{"compound": "L21 MnFe2Si", "system": "Pd atom occupying a Si lattice site (PdSi), 1-in-8 replacement", "method": "r²SCAN", "lattice constant a [Å]": 5.671, "mean distance from the doped site to its 8 nearest neighbours [Å]": 2.532, "change in volume per atom [%]": 6.800}
{"compound": "Pt5AgSi", "space_group": "P4/mmm, No. 123", "system": "Al atom occupying a Si lattice site (AlSi), 1-in-4 replacement", "method": "r²SCAN", "density of states within about 0.4 eV of the Fermi level [states/eV per atom]": 0.689}